Simulation summary

orthorhombic La2Ti2O7 (space group Cmc21), under +4.5% shear between [001] and [100] / PBE / average nearest-neighbor distance: 1.973 Å / shortest center-to-vertex distance in the O coordination polyhedron: 1.776 Å / longest O–X distance (X = first-shell neighbor): 2.041 Å